Calculated properties

theta-aluminum fluoride by DFT-r2SCAN (remark: without LO-TO splitting) => maximum zone-center phonon frequency (no LO-TO splitting) 790 cm^-1